Simulation summary

ScRu2Sn2 (Pmmn) by r²SCAN => resistivity times mean free path along worst axis 25.4 ×10⁻¹⁶ Ω m²
La₂MnRhSi₄ (Amm2, no. 38) by r²SCAN => resistivity times mean free path along worst axis 40.8 ×10⁻¹⁶ Ω m²
Mn3FeGe2 (Ibam) by r²SCAN => resistivity times mean free path along worst axis 61.3 ×10⁻¹⁶ Ω m²
ErCd₂ (P6/mmm, no. 191) by r²SCAN => resistivity times mean free path along worst axis 14.4 ×10⁻¹⁶ Ω m²
Gd2Be2GeSi (P-6m2) by r²SCAN => resistivity times mean free path along worst axis 32.6 ×10⁻¹⁶ Ω m², spin polarisation of current 44 %
Cs₂CaZn₃F₁₂ (R-3m, no. 166) by r²SCAN => resistivity times mean free path along worst axis 397 ×10⁻¹⁶ Ω m², spin polarisation of current -100 %
La₂RhSn₄ (Amm2, no. 38) by r²SCAN => resistivity times mean free path along worst axis 52.3 ×10⁻¹⁶ Ω m²
Np₆PuO₁₂ (P-1, no. 2) by r2SCAN+U => resistivity times mean free path along worst axis 338 ×10⁻¹⁶ Ω m², spin polarisation of current 100 %
chromium aluminum carbide (R-3m, no. 166) by r²SCAN => resistivity times mean free path along worst axis 93.5 ×10⁻¹⁶ Ω m²
SrIn₂Bi (P4/mmm, no. 123) by r2SCAN+rVV10 => resistivity times mean free path along worst axis 15.5 ×10⁻¹⁶ Ω m²
LaCuIn6 (P4/mmm) by r²SCAN => resistivity times mean free path along worst axis 32.7 ×10⁻¹⁶ Ω m²
La₃PdGa₁₀ (Pmmm, no. 47) by r²SCAN => resistivity times mean free path along worst axis 74.0 ×10⁻¹⁶ Ω m²